Simulation summary

compound  space group  system  functional  remark  mean electron effective mass [electron masses]
ScGe2SbTe5  P3m1  -  SCAN  -  0.30
CaMg2PBi  P3m1  ε_biax = +3.6% in the (11-20) plane, all other strains zero  WC  doubtful: the gap is so narrow that the bands may be inverted  0.09
GaSc4B2N7  Cm  lattice fixed to that of Sc4InB2N7  DFT (PBE)  doubtful  1.91
AlFeBi2O6  R3  -  DFT (PBEsol)  not the ground state; doubtful  3.84